| compound | case | method | remark | initial-state Zn 1s binding-energy shift (relative to its element's mean in the defect-free film) [eV] | initial-state Zn 1s binding-energy shift (relative to the same atom without the defect) [eV] |
|---|---|---|---|---|---|
| amorphous-phase InGaZnO4 | Zn atom (bonded to 4 O; 2.79 Å from the defect) at interstitial H (charge -1; as a hydroxyl; nearest metals Zn at 2.3 Å, Ga at 2.5 Å, Zn at 2.8 Å, Ga at 2.9 Å and Ga at 3.2 Å) | r2SCAN meta-GGA | not checked against measurements; a learned potential made the glass; it may ionize in a larger cell; metals trap two of the electrons, and in HSE06 such forms are almost never as stable as charge +1; includes a lasting rearrangement of the glass; without the cell's charged background, about 0.2 eV higher per unit of positive charge; with the core hole its sign may differ | -0.01 | -0.19 |
| amorphous In-Zn oxide (In:Zn = 1:3) | Zn atom (bonded to 4 O; 3.68 Å from the defect) at an O vacancy holding one H (charge +1; as H on metal; the missing O was bonded to 1 In and 3 Zn; nearest metals Zn at 1.7 Å, In at 2.1 Å, Zn at 2.2 Å, Zn at 2.5 Å and Zn at 3.1 Å) | r2SCAN meta-GGA | not checked against measurements; a learned potential made the glass; without the cell's charged background, about 0.2 eV higher per unit of positive charge; with the core hole its sign may differ | 0.21 | -0.09 |